First-principles data

Ag2PdCl4 (space group Cmce) by r²SCAN -> minimum palladium–chlorine bond distance d$_{min}$ 2.32 Å, minimum silver–chlorine bond distance d$_{min}$ 2.63 Å
YbSc3(BO3)4 (space group P-1) by r²SCAN -> minimum boron–oxygen bond distance d$_{min}$ 1.37 Å, minimum scandium–oxygen bond distance d$_{min}$ 2.08 Å, minimum ytterbium–oxygen bond distance d$_{min}$ 2.23 Å
Hg$_{2}$NaCs$_{3}$F$_{9}$ (space group No. 164) by r²SCAN -> minimum mercury–fluorine bond distance d$_{min}$ 2.20 Å, minimum sodium–fluorine bond distance d$_{min}$ 2.29 Å, minimum cesium–fluorine bond distance d$_{min}$ 3.15 Å
Ga$_{4}$Au$_{3}$Cu$_{7}$ (space group No. 12) by r²SCAN -> minimum copper–gallium bond distance d$_{min}$ 2.45 Å, smallest copper–copper separation d$_{min}$ 2.48 Å, minimum copper–gold bond distance d$_{min}$ 2.62 Å, minimum gold–gallium bond distance d$_{min}$ 2.68 Å
CrAgTeF$_{2}$ (space group No. 123) by r²SCAN -> minimum chromium–fluorine bond distance d$_{min}$ 1.96 Å, minimum silver–tellurium bond distance d$_{min}$ 2.78 Å
RhBiCl$_{6}$ (space group No. 5) by r²SCAN+rVV10 -> minimum rhodium–chlorine bond distance d$_{min}$ 2.35 Å, minimum bismuth–chlorine bond distance d$_{min}$ 2.70 Å
Ba$_{2}$VO$_{7}$P (space group No. 8) by r²SCAN -> minimum phosphorus–oxygen bond distance d$_{min}$ 1.52 Å, minimum vanadium–oxygen bond distance d$_{min}$ 1.67 Å, minimum barium–oxygen bond distance d$_{min}$ 2.64 Å
GdTlP$_{4}$O$_{12}$ (space group No. 15) by r²SCAN -> minimum phosphorus–oxygen bond distance d$_{min}$ 1.48 Å, minimum gadolinium–oxygen bond distance d$_{min}$ 2.37 Å, minimum thallium–oxygen bond distance d$_{min}$ 2.79 Å
InErRb$_{2}$I$_{6}$ (space group No. 148) by r²SCAN+rVV10 -> minimum erbium–iodine bond distance d$_{min}$ 2.99 Å, minimum indium–iodine bond distance d$_{min}$ 3.37 Å, minimum rubidium–iodine bond distance d$_{min}$ 3.64 Å
FeNa$_{2}$Se$_{2}$ (space group No. 72) by r²SCAN -> minimum iron–selenium bond distance d$_{min}$ 2.46 Å, minimum sodium–selenium bond distance d$_{min}$ 2.94 Å
Sr3H5F (space group Cmcm) by r²SCAN -> minimum strontium–hydrogen bond distance d$_{min}$ 2.34 Å, smallest hydrogen–hydrogen separation d$_{min}$ 2.49 Å, minimum strontium–fluorine bond distance d$_{min}$ 2.54 Å
C$_{6}$H$_{5}$Cl$_{3}$Se (space group No. 2) by r²SCAN+rVV10 -> minimum carbon–hydrogen bond distance d$_{min}$ 1.08 Å, smallest carbon–carbon separation d$_{min}$ 1.39 Å, minimum carbon–selenium bond distance d$_{min}$ 1.95 Å, minimum selenium–chlorine bond distance d$_{min}$ 2.24 Å
CuTlK$_{2}$Cl$_{4}$ (space group No. 63) by r²SCAN+rVV10 -> minimum copper–chlorine bond distance d$_{min}$ 2.33 Å, minimum potassium–chlorine bond distance d$_{min}$ 2.95 Å, minimum thallium–chlorine bond distance d$_{min}$ 3.22 Å
Tm$_{3}$LaS$_{6}$ (space group No. 11) by r²SCAN -> minimum thulium–sulfur bond distance d$_{min}$ 2.62 Å, minimum lanthanum–sulfur bond distance d$_{min}$ 2.94 Å
CrV$_{6}$Ge (space group No. 200) by r²SCAN -> smallest vanadium–vanadium separation d$_{min}$ 2.30 Å, minimum vanadium–chromium bond distance d$_{min}$ 2.63 Å, minimum vanadium–germanium bond distance d$_{min}$ 2.65 Å
VF4 (space group I4/mmm) by r²SCAN+U+rVV10 -> minimum vanadium–fluorine bond distance d$_{min}$ 1.73 Å
IrEu$_{2}$H$_{5}$ (space group No. 107) by r²SCAN -> minimum iridium–hydrogen bond distance d$_{min}$ 1.68 Å, minimum europium–hydrogen bond distance d$_{min}$ 2.61 Å
double perovskite DyBa$_{2}$SbO$_{6}$ by r²SCAN -> minimum antimony–oxygen bond distance d$_{min}$ 1.99 Å, minimum dysprosium–oxygen bond distance d$_{min}$ 2.23 Å, minimum barium–oxygen bond distance d$_{min}$ 2.98 Å
Zn$_{2}$ScCa (space group No. 123) by r²SCAN -> minimum calcium–zinc bond distance d$_{min}$ 3.01 Å, minimum scandium–zinc bond distance d$_{min}$ 3.01 Å
Cs2UCl6 (space group P-3m1, No. 164) by r²SCAN+U -> minimum uranium–chlorine bond distance d$_{min}$ 2.63 Å, minimum cesium–chlorine bond distance d$_{min}$ 3.72 Å
C$_{13}$SbN$_{2}$H$_{11}$Br$_{2}$ (space group No. 8) by r²SCAN+rVV10 -> minimum hydrogen–carbon bond distance d$_{min}$ 1.08 Å, minimum nitrogen–carbon bond distance d$_{min}$ 1.33 Å, smallest carbon–carbon separation d$_{min}$ 1.36 Å, minimum carbon–antimony bond distance d$_{min}$ 2.14 Å, minimum hydrogen–bromine bond distance d$_{min}$ 2.66 Å
Y3Mg3PdZn2 (space group P-62m) by r²SCAN -> minimum magnesium–palladium bond distance d$_{min}$ 2.74 Å, minimum magnesium–zinc bond distance d$_{min}$ 2.92 Å, minimum yttrium–palladium bond distance d$_{min}$ 3.07 Å
RuTcTaSi (space group No. 216) by r²SCAN -> minimum tantalum–ruthenium bond distance d$_{min}$ 2.64 Å, minimum technetium–silicon bond distance d$_{min}$ 2.64 Å
Na3LaPa2Te6 (space group C2/m) by r²SCAN+rVV10 -> minimum protactinium–tellurium bond distance d$_{min}$ 3.14 Å, minimum sodium–tellurium bond distance d$_{min}$ 3.17 Å, minimum lanthanum–tellurium bond distance d$_{min}$ 3.22 Å